When an O atom (bonded to 1 Ga and 3 Zn; 3.17 Å from the defect) at interstitial H (charge -1; as a hydroxyl; nearest metals Ga at 2.3 Å, Zn at 2.5 Å, Ga at 2.8 Å, Zn at 2.8 Å and Ga at 2.9 Å) in amorphous In-Ga-Zn oxide (In:Ga:Zn = 1:3:2) is calculated with LAK on r²SCAN geometries (remark: such values missed their lab check; a learned potential made the glass; metals trap two of the electrons, and in HSE06 such forms are almost never as stable as charge +1), the ¹⁷O quadrupole coupling constant (C_Q) is 2.26 MHz.
We ran ωB97M-V//ωB97X-D3(BJ) on the gas-phase dissociative electron attachment e⁻ + CF2ClCF2Cl → CF2ClCF2⁻ (as loosely held pieces) + Cl (parent molecule: 1,2-dichlorotetrafluoroethane) (remark: not checked against measurements) and found that its 0 K thermochemical threshold energy is 1.14 eV.
When magnesium and niobium co-doped GaN, rocksalt phase, at 8.33% and 4.17% of the cation sites, respectively (zero external stress, random alloy modelled by one Ga₄₂Mg₄Nb₂N₄₈ SQS) is calculated with DFT-LDA (remark: the same calculation in r2SCAN+rVV10 missed its lab check), the energy relative to the wurtzite phase is 694.9 meV per formula unit.
We ran r2SCAN meta-GGA on Fe on In's site in ZnInGaO4 (R3m) (remark: this charge state isn't settled) and found that its nearest-neighbour Fe–O distance, charge state +2 is 1.90 Å, its distance of the Fe atom from the lattice site, charge +2 is 0.01 Å, its nearest-neighbour Fe–O distance, charge state +1 is 1.90 Å, its distance of the Fe atom from the lattice site, charge +1 is 0.02 Å, its nearest-neighbour Fe–O distance, charge state 0 is 2.04 Å and its distance of the Fe atom from the lattice site, charge 0 is 0.03 Å.
When slip by [010] on (001) in IrSi (Pnma) (between atomic planes 0.80 Å apart, axes b < a < c) is calculated with LDA on r²SCAN geometries (remark: not checked against measurements), the unstable stacking energy, atoms relaxed only perpendicular to the fault plane is 2773 mJ/m².
We ran HSE06 hybrid DFT on a Ru_{Zn} center in zinc(II) oxide (charge +1, spin 5/2, about C3v symmetry, nucleus: Ru with 4 O at 2.04 to 2.05 Å, part of the defect and with the most spin) and found that its Voronoi spin population of the atom is 3.785 electrons, its s contribution to the site's PAW-sphere spin magnetisation is 0.008 electrons, its integrated p spin density inside the atomic PAW sphere is 0.049 electrons, its atomic d spin population ρd (PAW sphere) is 3.466 electrons and its f-projected spin magnetization within the atom's PAW sphere is 0.002 electrons.
When a rutile TiO₂/HfO₂ (100) superlattice (m = 1 and n = 3 cation layers, stress σ = 0, P2) is calculated with r²SCAN+rVV10 (remark: not checked against measurements), the Hf-site ECoN is 6, the largest Hf displacement magnitude u_max from ideal positions is 0.07 Å and the largest O displacement magnitude u_max from ideal positions is 0.11 Å.
When the dissociation of adsorbed SiCl₃N(CH₃)₂ into adsorbed N(CH₃)₂ and SiCl₃ on the Si-terminated C54 TiSi₂(111) surface is calculated with harmonic transition-state theory on optB88-vdW//rev-vdW-DF2 (remark: the same calculation in rev-vdW-DF2 missed its lab check on barriers; only an estimate, as no saddle converged), the log10 k_fwd (s⁻¹) at 200 °C is -1.6, the log10 k_fwd (s⁻¹) at 300 °C is 0.7, the log10 k_fwd (s⁻¹) at 400 °C is 2.4, the log10 kb (s⁻¹ per site, unit coverages) at 300 °C is -2.7 and the log10 of the reactive sticking coefficient at 300 °C is -10.4.